Calculated properties

compound	case	functional	remark	infrared intensity (per cell, field normal to the surface) [km/mol]
α-cristobalite SiO2(101) slab bearing 4.9 single silanols (≡Si-OH) per square nanometer of surface	band of the antisymmetric C-H stretch of CH3 bonded to Si (6 modes per cell) at the reacting site after the step O-H* + SiMe3(NMe2) → O-SiMe3* + HNMe2, cell area 1.6 nm²	DFT (PBEsol)	not checked against measurements; the product may have lower forms	8.9